Calculated properties

formula	symmetry	method	remark	result
W<sub>3</sub>TaLiB<sub>5</sub>	P-1, triclinic	DFT (PBE)	-	calculated density 12.70 g/cc; signed distance to the hull of all other phases (positive above) 25 meV per atom; crystal binding energy relative to isolated atoms 7.05 eV atom⁻¹
MgCeF<sub>6</sub>	Fm-3m, cubic	hybrid DFT (HSE06)	-	theoretical E<sub>g</sub> 5.3 eV
ZnPd<sub>3</sub>Ni	P4/nmm, tetragonal	DFT (r2SCAN)	the magnetic order is undecided	net magnetic moment μ 0.2 μB/atom
VEu<sub>2</sub>O<sub>4</sub>	I4/mmm, tetragonal	DFT (r2SCAN)	-	bulk modulus K 165 GPa
HgTlBr<sub>3</sub>	Pnma, orthorhombic	r2SCAN+rVV10	-	bulk modulus K 18 GPa
ScLu<sub>3</sub>O<sub>6</sub>	R-3, rhombohedral	hybrid DFT (HSE06)	without LO-TO splitting	top zone-centre optical mode 661 cm⁻¹
Al<sub>8</sub>Cu<sub>4</sub>Gd	I4/mmm, tetragonal	DFT (r2SCAN)	-	volume per atom 15 Å3/atom
CdBrCl	R3m, rhombohedral	DFT (PBE)	-	theoretical E<sub>g</sub> 3.0 eV